When Ti<sub>5</sub>Mo<sub>6</sub>Cu (Immm, orthorhombic) is calculated with r2SCAN+rVV10, the mean density of states in a window of roughly ±0.4 eV centred on E<sub>F</sub> is 1.188 states/eV per atom. When Pd<sub>12</sub>AuPb<sub>3</sub> (P4/mmm, tetragonal) is calculated with AM05, the mean density of states in a window of roughly ±0.4 eV centred on E<sub>F</sub> is 0.768 states/eV per atom. We ran OFR2 on ScCu<sub>2</sub>Zn (Fm-3m, cubic) and found that its mean density of states in a window of roughly ±0.4 eV centred on E<sub>F</sub> is 0.539 states/eV per atom. When UPt<sub>2</sub>In (I4/mmm, tetragonal) is calculated with HISS, the mean density of states in a window of roughly ±0.4 eV centred on E<sub>F</sub> is 0.448 states/eV per atom and the max. atomic spin moment m<sub>s</sub> is 1.926 μB. When Fe<sub>4</sub>Pt<sub>6</sub>CoNi (P4/mmm, tetragonal) (at 2 GPa) is calculated with HSE06, the mean density of states in a window of roughly ±0.4 eV centred on E<sub>F</sub> is 0.408 states/eV per atom, the spin polarization around the Fermi energy is -46.44 % and the max. atomic spin moment m<sub>s</sub> is 3.450 μB. We ran PBEsol on Mg<sub>6</sub>Pd<sub>8</sub>SbAs (P2/m, monoclinic) and found that its mean density of states in a window of roughly ±0.4 eV centred on E<sub>F</sub> is 0.343 states/eV per atom. We ran PBEsol on Rh3CuZn4 (Cmcm) and found that its mean density of states in a window of roughly ±0.4 eV centred on E<sub>F</sub> is 0.338 states/eV per atom. We ran r2SCAN on TiNbAl<sub>6</sub> (Cmme, orthorhombic) (at 2 GPa) and found that its mean density of states in a window of roughly ±0.4 eV centred on E<sub>F</sub> is 0.285 states/eV per atom. We ran BEEF-vdW on Pt3AuSn8 (R-3) and found that its mean density of states in a window of roughly ±0.4 eV centred on E<sub>F</sub> is 0.494 states/eV per atom. When Sr2Mg2SiGe (Pmma) is calculated with r2SCAN+SOC, the mean density of states in a window of roughly ±0.4 eV centred on E<sub>F</sub> is 0.081 states/eV per atom. We ran vdW-DF-cx on high-pressure cubic palladium(II) fluoride and found that its mean density of states in a window of roughly ±0.4 eV centred on E<sub>F</sub> is 0.730 states/eV per atom. We ran r2SCAN+SOC on UCo<sub>2</sub>Ge<sub>2</sub> (P4/mmm, tetragonal) (remark: doubtful) and found that its mean density of states in a window of roughly ±0.4 eV centred on E<sub>F</sub> is 0.718 states/eV per atom, its max. atomic spin moment m<sub>s</sub> is 2.114 μB and its highest atom-resolved orbital moment m<sub>L</sub> in absolute value is 1.198 μB. When Hf<sub>4</sub>ZrTi<sub>3</sub>O<sub>4</sub> (Cm, monoclinic) (-1.6% (010) biaxial strain) is calculated with PBEsol, the mean density of states in a window of roughly ±0.4 eV centred on E<sub>F</sub> is 0.367 states/eV per atom, the total energy per atom referenced to zero strain is 9.049 meV atom⁻¹ and the average in-plane stress (σ<sub>xx</sub> + σ<sub>yy</sub>)/2 (tensile > 0) is -6.596 GPa. When CoPtPd6Si8 (Pm) is calculated with AM05, the mean density of states in a window of roughly ±0.4 eV centred on E<sub>F</sub> is 0.266 states/eV per atom. When Co<sub>2</sub>Cu<sub>7</sub>Sn<sub>3</sub> (P3m1, trigonal) is calculated with TM, the mean density of states in a window of roughly ±0.4 eV centred on E<sub>F</sub> is 0.506 states/eV per atom, the spin polarization around the Fermi energy is -33.03 % and the max. atomic spin moment m<sub>s</sub> is 0.918 μB. We ran r2SCAN on Nb<sub>3</sub>Mo<sub>13</sub> (Amm2, orthorhombic) (-2.4% biaxial strain parallel to (001), zero out-of-plane strain) and found that its mean density of states in a window of roughly ±0.4 eV centred on E<sub>F</sub> is 0.508 states/eV per atom, its total energy per atom referenced to zero strain is 35.47 meV atom⁻¹ and its average in-plane stress (σ<sub>xx</sub> + σ<sub>yy</sub>)/2 (tensile > 0) is -15.71 GPa. When In2BiS4 (Imma) (+3% uniaxial strain along [010]) is calculated with r2SCAN (remark: doubtful: the average over energy may be far from the value at the Fermi level itself, and can even change the other way), the mean density of states in a window of roughly ±0.4 eV centred on E<sub>F</sub> is 0.254 states/eV per atom. We ran LDA on Sn<sub>2</sub>WMoSe<sub>8</sub> (P3m1, trigonal) ([0001]–[1-100] shear strain: +4.5%) and found that its mean density of states in a window of roughly ±0.4 eV centred on E<sub>F</sub> is 0.294 states/eV per atom. When VHfS<sub>4</sub> (I-4, tetragonal) (spin-paired calculation) is calculated with WC, the mean density of states in a window of roughly ±0.4 eV centred on E<sub>F</sub> is 0.878 states/eV per atom. When VW3Se8 (Pmm2) (-0.5% biaxial strain in the (010) plane) is calculated with GFN1-xTB (tight binding), the mean density of states in a window of roughly ±0.4 eV centred on E<sub>F</sub> is 0.421 states/eV per atom, the total energy per atom referenced to zero strain is 0.439 meV atom⁻¹ and the average in-plane stress (σ<sub>xx</sub> + σ<sub>yy</sub>)/2 (tensile > 0) is -0.804 GPa. We ran PBEsol on Mn<sub>4</sub>Ru<sub>8</sub>SbAs<sub>3</sub> (Pm-3m, cubic) ([001] axis strained by -2.25%, remaining dimensions unchanged) and found that its mean density of states in a window of roughly ±0.4 eV centred on E<sub>F</sub> is 0.608 states/eV per atom, its spin polarization around the Fermi energy is 72.01 %, its max. atomic spin moment m<sub>s</sub> is 3.376 μB, its total energy per atom referenced to zero strain is 8.106 meV atom⁻¹ and its uniaxial stress σ (positive in tension) is -8.556 GPa. When CaCdTi4O8 (Amm2) is calculated with LDA, the mean density of states in a window of roughly ±0.4 eV centred on E<sub>F</sub> is 0.448 states/eV per atom. We ran PBEsol on Ti5NbNi6 (Immm) and found that its mean density of states in a window of roughly ±0.4 eV centred on E<sub>F</sub> is 0.977 states/eV per atom, its Voigt–Reuss–Hill shear modulus is 45.40 GPa, its Young's modulus E in the Hill approximation is 125.6 GPa, its ν<sub>VRH</sub> is 0.383, its v<sub>L</sub> (polycrystal) is 5.773 km/s and its transverse acoustic velocity v<sub>T</sub> in polycrystalline form is 2.510 km/s. We ran PBEsol on KCrF<sub>6</sub> (R-3, rhombohedral) (↑↑↓ spin order) and found that its mean density of states in a window of roughly ±0.4 eV centred on E<sub>F</sub> is 0.519 states/eV per atom, its spin polarization around the Fermi energy is 32.44 %, its max. atomic spin moment m<sub>s</sub> is 0.813 μB and its energy relative to the ferromagnetically initialized state is 19.23 meV per Cr atom. We ran r2SCAN+SOC on Hf<sub>9</sub>Ni<sub>11</sub> (I4/m, tetragonal) (at 4 GPa) and found that its mean density of states in a window of roughly ±0.4 eV centred on E<sub>F</sub> is 0.594 states/eV per atom. When LuV<sub>4</sub>Cu<sub>3</sub>O<sub>12</sub> (Im-3, cubic) is calculated with r2SCAN, the mean density of states in a window of roughly ±0.4 eV centred on E<sub>F</sub> is 0.340 states/eV per atom, the spin polarization around the Fermi energy is 98.65 %, the Voigt–Reuss–Hill shear modulus is 112.8 GPa, the Young's modulus E in the Hill approximation is 292.9 GPa, the C<sub>11</sub> is 417.2 GPa and the C<sub>12</sub> is 154.7 GPa. We ran HSE06 on Zr<sub>4</sub>Ir<sub>4</sub>Si<sub>3</sub>Ge (Pm, monoclinic) (-1.5% uniaxial deformation along [100]) and found that its mean density of states in a window of roughly ±0.4 eV centred on E<sub>F</sub> is 0.424 states/eV per atom, its total energy per atom referenced to zero strain is 3.246 meV atom⁻¹ and its uniaxial stress σ (positive in tension) is -4.248 GPa. We ran PBEsol on IrMn (P4/mmm, tetragonal) (+0.5% (001) biaxial strain) and found that its mean density of states in a window of roughly ±0.4 eV centred on E<sub>F</sub> is 0.986 states/eV per atom, its max. atomic spin moment m<sub>s</sub> is 2.070 μB, its orbital magnetic moment μ<sub>L</sub> of the most magnetic species is 0.062 μB, its total energy per atom referenced to zero strain is 0.833 meV atom⁻¹ and its average in-plane stress (σ<sub>xx</sub> + σ<sub>yy</sub>)/2 (tensile > 0) is 2.091 GPa. When Sc<sub>8</sub>AsP<sub>5</sub>Te<sub>2</sub> (Immm, orthorhombic) is calculated with MS1, the mean density of states in a window of roughly ±0.4 eV centred on E<sub>F</sub> is 0.262 states/eV per atom. When NbCo<sub>2</sub> (I4<sub>1</sub>/amd, tetragonal) is calculated with PBEsol, the mean density of states in a window of roughly ±0.4 eV centred on E<sub>F</sub> is 0.747 states/eV per atom. We ran MS-PBEl on Fe<sub>2</sub>InGa<sub>3</sub>Se<sub>8</sub> (C2, monoclinic) (spin-paired calculation) and found that its mean density of states in a window of roughly ±0.4 eV centred on E<sub>F</sub> is 0.725 states/eV per atom. We ran PBEsol on Cs4CrGeBr12 (R-3m) (+3% uniaxial strain along [0001]) and found that its mean density of states in a window of roughly ±0.4 eV centred on E<sub>F</sub> is 0.777 states/eV per atom, its spin polarization around the Fermi energy is 29.48 %, its max. atomic spin moment m<sub>s</sub> is 2.162 μB, its total energy per atom referenced to zero strain is 1.550 meV atom⁻¹ and its uniaxial stress σ (positive in tension) is 0.487 GPa.